DFT results

Compound; Symmetry; Case; Functional; Remark; Result
(100) BaPd2Ag4 surface; I4/mmm; d_slab = 7.0 Å; r²SCAN; -; DOS near EF (about ±0.2 eV) 0.219 states/eV per atom
(100) AuAg4Al surface; Cmmm; d_slab = 7.8 Å; r²SCAN; -; DOS near EF (about ±0.2 eV) 0.360 states/eV per atom
MgSc3In2; -; (10-10) film, ≈9-Å-thick layer, film plane {211} in the underlying cubic frame, outermost In exchanged for Pb; r²SCAN; -; DOS near EF (about ±0.2 eV) 0.948 states/eV per atom
TaRu2Ge; -; (100) film, ~8 Å thick, indexed on the ordered crystal's axes; GGA-PBEsol; -; DOS near EF (about ±0.2 eV) 0.871 states/eV per atom
(110) HfIrCoIn surface; F-43m; d_slab = 6.7 Å; r²SCAN; -; "DOS near EF (about ±0.2 eV) 0.540 states/eV per atom; spin polarization near the Fermi level -12.97 %; maximum local spin moment 1.373 μB"
Sc3PTe; P2_1/m; -; HISS+SOC; -; DOS near EF (about ±0.2 eV) 0.540 states/eV per atom
Mg3Y3CuGe2; P-62m; -; r²SCAN; doubtful; DOS near EF (about ±0.2 eV) 0.236 states/eV per atom
(11-20) BaNiSn2 surface; R-3m; d_slab = 6.5 Å; HSE; -; DOS near EF (about ±0.2 eV) 0.463 states/eV per atom
(110) Sc3Zn2Ga surface; P4/mmm; d_slab = 7.0 Å; GGA-PBEsol; -; DOS near EF (about ±0.2 eV) 0.964 states/eV per atom
(101) Au2In surface; I4/mcm; d_slab = 6.8 Å; GAM; -; DOS near EF (about ±0.2 eV) 0.294 states/eV per atom
(110) Sc6As2S surface; C2/m; d_slab = 14.1 Å; GGA-PBEsol; -; DOS near EF (about ±0.2 eV) 1.218 states/eV per atom
(110) TaCoAl2 surface; P4/mmm; d_slab = 12.0 Å; HSE; -; "DOS near EF (about ±0.2 eV) 0.287 states/eV per atom; spin polarization near the Fermi level 5.55 %; maximum local spin moment 1.654 μB"
In3Se4; R-3m; sheet, thickness of 2 layers; r2SCAN-L; -; DOS near EF (about ±0.2 eV) 0.171 states/eV per atom
(101) Ti5WRu4 surface; P4/mmm; d_slab = 9.0 Å; mBEEF; -; DOS near EF (about ±0.2 eV) 0.592 states/eV per atom
(100) LaCu3P2 surface; C2/m; d_slab = 13.2 Å; GGA-PBEsol; -; DOS near EF (about ±0.2 eV) 0.407 states/eV per atom
(110) Mg3PdAu surface; Cmcm; d_slab = 9.0 Å; r2SCAN+rVV10; doubtful; DOS near EF (about ±0.2 eV) 0.399 states/eV per atom
(110) RhNi4 surface; I4/m; d_slab = 11.9 Å; r²SCAN; -; "DOS near EF (about ±0.2 eV) 1.120 states/eV per atom; spin polarization near the Fermi level -74.02 %; maximum local spin moment 1.036 μB"
(10-11) Pd2Ni3 surface; R-3m; d_slab = 9.0 Å; r²SCAN; -; "DOS near EF (about ±0.2 eV) 0.955 states/eV per atom; spin polarization near the Fermi level -61.10 %; maximum local spin moment 0.953 μB"
NbPt2; Immm; -; WC; -; "DOS near EF (about ±0.2 eV) 0.552 states/eV per atom; average Fermi velocity 6.118 10⁵ m/s"
(101) Pt2Ni3Al5 surface; P4/mmm; d_slab = 11.6 Å; r2SCAN+rVV10; -; DOS near EF (about ±0.2 eV) 0.412 states/eV per atom
SrCaZn2Si2; P-3m1; -; GGA-PBEsol; -; "DOS near EF (about ±0.2 eV) 0.245 states/eV per atom; Hill-averaged shear modulus GH 43.95 GPa; polycrystalline Young's modulus (Hill) 104.9 GPa; elastic stiffness coefficient c11 150.1 GPa; elastic stiffness coefficient c12 26.54 GPa; elastic stiffness coefficient c13 33.15 GPa"
(001) AgCu2Al surface; Pmmn; d_slab = 14.0 Å; r²SCAN; -; DOS near EF (about ±0.2 eV) 0.275 states/eV per atom
(101) Mg2Sc2Ir4B surface; I4/mmm; d_slab = 9.4 Å; GGA-PBEsol; -; DOS near EF (about ±0.2 eV) 0.408 states/eV per atom
(100) Lu2Au2In surface; P4/mbm; d_slab = 11.6 Å; HISS; -; DOS near EF (about ±0.2 eV) 0.593 states/eV per atom